Calculated properties

| Formula | Space group | System | Theory | Remark | Result |
|---|---|---|---|---|---|
| CH3I at Al-terminated ZrAl3(110) (D0₂₃ phase) | - | - | rev-vdW-DF2 | - | minimum adsorbate–surface I–Al distance 2.95 angstrom; longest C-H bond length in the adsorbate 1.10 angstrom; r(C–I) within the adsorbate 2.17 angstrom |
| Ni(dmap)2 adsorbed on Ni/Si-terminated NiSi(111) precovered with 10.4 O per nm² | - | 1.54 nm² cell, dmap: 1-dimethylamino-2-propoxide | r2SCAN+rVV10//rev-vdW-DF2 | the same calculation in rev-vdW-DF2 missed its lab check on clean surfaces; the surface itself rearranges; the layer rearranges into a lower form than its reference; an adsorbed state may be short-lived; the layer has a lower arrangement that the search missed; may include a further rebuilding of the surface | adsorption energy, with more negative values meaning stronger binding -3.70 eV |
| amorphous phase of Hf2Si2O5N2 | - | reaction Si-N + H2 → Si-H + H-N of one molecule with one Si-N bond, at one 1.78 Å bond picked for a low product, with the attacked Si bonded to 3 O and 1 N, and the leaving N to 3 Si at angles of 116° and 120° to the bond | r2SCAN+rVV10 | barely checked against measurements; a learned potential made the glass; probably about 0.2 eV too low, to judge by coupled cluster on molecules; the search is unsure in glasses with a metal | transition state energy ETS (referenced to the free gas and pristine glass) 1.53 eV; activation energy Ea from the lowest-energy pre-reaction state at the bond 1.18 eV |
| zinc blende gallium arsenide | F-43m, No. 216 | interstitial Fe | HSE06 | a lower state may be missing; a charge may not be stable; unreliable, as a larger cell changes the relaxation energy greatly; this method missed its lab check on levels | E_rel (e⁻ capture at q = +2) 0.20 eV |
| the reaction HCHO* → HCO* + H* on Mo(110) precovered with 3.6 PF3 per nm² | - | 1.12 nm² cell | optB88-vdW//rev-vdW-DF2 | the same calculation in rev-vdW-DF2 missed its lab check on clean surfaces' barriers | activation energy from the adsorbed reactant 0.42 eV; reverse barrier height, Eb,rev, from products at infinite separation on the surface 0.79 eV; coverage-induced shift of the transition-state energy from its clean-surface value, both relative to the gas phase -0.09 eV |
| hydroxylated (101) face of α-cristobalite SiO2 with 4.9 OH nm⁻² present as single silanols | - | band of the rock of CH3 bonded to N (the higher in wavenumber of 2 such; 3 modes per cell) at the reacting site after the step Hf-O-H* + Zr(NMe2)4 → Hf-O-Zr(NMe2)3* + HNMe2 (earlier: HfCl4 binds at O-H and loses Cl as HCl, then H2O replaces the grafted group's Cl with OH, releasing HCl (three times)), 1.6 nm² cell | r2SCAN+rVV10 | such values missed their lab check in r2SCAN+rVV10; the product may have lower forms | ω_harm (lowest mode of the band) 1250 cm-1; ω_harm (highest mode of the band) 1276 cm-1 |
| reactant complex (RC) for the ligand-exchange reaction ScHCl2 + SiH4 → ScH2Cl + SiH3Cl in the gas phase | - | singlet | PBE0-D3(BJ)//ωB97X-D3(BJ) | not checked against measurements | enthalpy minus the summed enthalpies of the isolated reactants, all at 298 K -39.5 kJ/mol |
| amorphous In-Zn oxide (In:Zn = 2:1) | - | In atom (with a share of the trapped electrons; neighbours O at 2.17, 2.22, 2.22, 2.25 and 2.64 Å; nearest metal In at 2.83 Å; 5.46 Å from the defect) at interstitial H (charge -1; as a hydroxyl; nearest metals Zn at 2.4 Å, In at 2.6 Å, In at 2.7 Å, Zn at 2.8 Å and In at 2.9 Å) | r2SCAN | not checked against measurements; a learned potential made the glass; it may ionize in a larger cell; metals trap two of the electrons, and in HSE06 such forms are almost never as stable as charge +1; includes a lasting rearrangement of the glass; without the cell's charged background, about 0.2 eV higher per unit of positive charge; with the core hole its sign may differ | initial-state chemical shift of the In 1s binding energy from its mean in the defect-free film 0.24 eV; initial-state chemical shift of the In 1s XPS binding energy from the same atom's defect-free value -0.12 eV |
| AlN (P63mc) with Se on 6.25% of the N sites (3.0×10²¹ cm⁻³) | - | periodic array of neutral dopants, at the undoped r2SCAN lattice, no spin-orbit coupling | LAK on r2SCAN geometries | not checked against measurements; the structure may be peculiar to so small a cell; one dopant per cell can't show mixed charge states | host-band free-carrier density normalised to the dopant density 0.00 |
| bulk solid HfF4 | C2/c | etch reaction HfF4(s) + 2 iPrOH(g) → HfF2(OiPr)2(g) + 2 HF(g) | HSE06-D3(BJ)//r2SCAN+rVV10 | only r2SCAN+rVV10 has a lab check's verdict | overall reaction energy, normalised to the number of atoms removed 3.01 eV |
| surface reaction Ru(CH3)Cl3* + H* ⟶ RuCl3* + CH4* on the Al/Ru-terminated RuAl(110) slab | - | - | rev-vdW-DF2 | the saddle is only one stage's, and another may be higher; DFT didn't follow the whole path | breaking Ru-C bond distance at the TS 2.16 angstrom; C-H bond length in the transition state (forming bond) 1.49 angstrom; magnitude of the imaginary vibrational wavenumber at the saddle point, slab kept rigid 357 cm-1; net adsorbate charge at the transition state from Bader analysis -1.31 e; ΔZPE‡ (forward) 0.01 eV |
| CoSi | P213 | S trapped at a vacancy of Co | RPBE on rescaled r2SCAN geometries | not checked against measurements; the small cell strains the interstitial, raising its energy | base-10 logarithm of the number of vacancies per host atom needed to bind half of the sulfur atoms at 100 °C -41.2; base-10 logarithm of the number of vacancies per host atom needed to bind half of the sulfur atoms at 400 °C -23.2; base-10 logarithm of the number of vacancies per host atom needed to bind half of the sulfur atoms at 800 °C -14.8 |
| Sn at the coincidence interface of Ru(0001) with N-terminated WC-type TaN(0001) | - | one solute atom per 1.01 nm², matched at 16:13 surface cells, rotated by 13.9°, TaN strained by 2.2% and 2.2% | RPBE | the same calculation in r2SCAN missed its lab check; an idealized interface, with no sites tried inside the TaN; the fracture surfaces are metastable | change in Griffith work of interfacial separation per solute atom (Rice-Wang, negative if embrittling), solute on the TaN fracture surface -1.46 eV |
| A-lanthanum oxide | - | Y–vacancy complex (Y(La)–V(O)), charge -1, spin 1/2, on the O site with 6 La at a mean 2.73 Å, about C1 symmetry, nucleus: La with 7 O at 2.31 to 2.76 Å, 3.96 Å from the atom with the most spin | r2SCAN on HSE06 geometries | this charge is never the stable one; the defect's images may have set the spin's place; the isotropic part lacks core polarization | ¹³⁹La isotropic hyperfine coupling constant 14.2 MHz; anisotropic ¹³⁹La hyperfine coupling constant b (A∥ = a + 2b) 0.21 MHz |
| amorphous gallium zinc oxide with an atomic Ga:Zn ratio of 5:1 | - | O atom (bonded to 3 Ga; 1.42 Å from the defect) at an O vacancy (charge +2; the missing O was bonded to 3 Ga; nearest metals Ga at 1.6 Å, Ga at 2.2 Å, Ga at 2.6 Å, Ga at 3.3 Å and Ga at 3.4 Å) | HSE06 on r2SCAN geometries | such values missed their lab check; a learned potential made the glass; includes a lasting rearrangement of the glass | C_Q (e²qQ/h) of ¹⁷O 5.91 MHz |
| (111) face of bare aluminum | - | ordered monolayer of the thiol C6H6S (R-SH → RS* + ½ H2, R = phenyl), 4.15 molecules per nm², 2 per cell | optB88-vdW on rev-vdW-DF2 geometries | this kind of calculation missed its lab check; such changes were mostly too negative; noisy by about 0.05 eV; a thicker slab binds a little more weakly | change in work function after coating (Δφ) -0.60 eV |
| monoclinic zirconia | - | Sr substitutional on Zr, net spin 2 μB at charge +2 and 1 μB at charge +1, in a metastable form at charge +1 | DD-r2SCAN | the same atoms are lower as another defect; the host itself traps this carrier about as well | charge-state transition level (2+/+) referenced to the VBM 0.80 eV; charge-state transition level (2+/+) under the CBM 5.21 eV |
| the aqueous cleavage of the Si-O bond of Si(OSiH3)3-OH (a cluster model of SiO2) by HO2⁻ (keeping its O-O bond) | - | 3 further explicit waters, etchant at 1 mol/L, associative path | ωB97M-V/SMD//B3LYP-D4 | this method missed its lab check | relative Gibbs energy of TS1 (Si-O formation, 25 °C, separated reactants taken as zero) 24.2 kJ/mol; relative free energy ΔG of the adduct IM1 at 25 °C (separated reactants taken as zero) 1.0 kJ/mol; ΔG(separated reactants → TS2) at 25 °C (H transfer) 41.3 kJ/mol; relative free energy at 25 °C of the adduct formed as the second intermediate, with the sum of the isolated reactants set to zero 39.6 kJ/mol; ΔG(TS3, Si–O cleavage) vs. separated reactants at 25 °C 51.1 kJ/mol |
| a single Ni adatom on Ag(111) under 1.5% of biaxial tension | - | - | RPBE | the same calculation in r2SCAN+rVV10 missed its lab check on metal adatoms | E_ads (vs. isolated atom, negative = bound) -2.062 eV |
| [TeO3]2− in water | - | trigonal pyramidal, singlet | ωB97M-V/SMD//B3LYP-D4 with no outer waters | - | Te–O(oxo) WBI 0.91 |
| rutile TiO2 | P42/mnm | F on O's site, net spin 0 μB at charge +1 and 1 μB at charge 0 | HISS | depends on the cell's size; from an extrapolated curve; such barriers missed their lab check, and real ones can be far lower | electron capture barrier Eb (classical, CCD, initial charge state q = +1) 0.04 eV; Marcus barrier for electron capture in charge state +1 0.04 eV |
| HfC (hafnium carbide) | Fm-3m, No. 225 | vacancy-mediated Co diffusion, on Hf's site, paired with a vacancy of Hf | RPBE on r2SCAN geometries | not checked against measurements | binding energy of the solute–vacancy pair (positive values mean binding) 1.67 eV |
| MoO2Br2* + Si* → MoO2Br* + SiBr* on Mo3Si(110) (Si termination, precovered with 17.7 Si per nm²) | - | 1.35 nm² cell | optB88-vdW//rev-vdW-DF2 | this method puts whole depositions too far uphill; the surface itself rearranges; an adsorbed state may be short-lived; the search may have missed a lower arrangement of the layer | reaction energy relative to isolated adsorbed species, without coadsorbate interactions -0.59 eV |
| CH2CH2CH2CH2CH2 ring adsorbed on Si/Ti-terminated Ti5Si3(0001) | - | - | rev-vdW-DF2 | the program warned about an electronic state | adsorption-induced change in zero-point energy -0.03 eV; net Bader charge of the adsorbate -0.16 e; change in work function due to adsorption of one adsorbate per 1.44 nm² -0.82 eV; highest harmonic vibrational frequency of the adsorbate 3027 cm-1 |